Simulation summary

[HSE06 hybrid DFT] Sr2FeNbO6 [P2_1/c, no. 14], (010) face, 11.1 Å film (remark: not the ground state): calculated bandgap energy = 2.82 eV [measured: bulk Sr2FeNbO6 (cubic double perovskite, Fm-3m): band gap 2.06 eV]
[GGA-PBEsol] AuIn2SnBi [P3m1, no. 156] (remark: without LO-TO splitting): highest-frequency Γ mode without LO–TO splitting = 135 cm^-1
[GGA-PBEsol] ZrCrNi4 [F-43m, no. 216], neutral nickel antisite on the chromium site, 24-atom cell (remark: not the ground state): D(E) averaged from about 0.4 eV below to about 0.4 eV above EF = 1.040 states/eV per atom, spin polarization near EF = 9.02 %, total spin magnetic moment of the cell = 14.07 Bohr magnetons, highest spin magnetic moment among all atomic sites = 3.264 Bohr magnetons
[GGA-PBEsol] K2Sn2S5 [C2/c, no. 15], neutral sulfur monovacancy (site 2 of 3), 36-atom cell, from the pure elements: E_f = 1.19 eV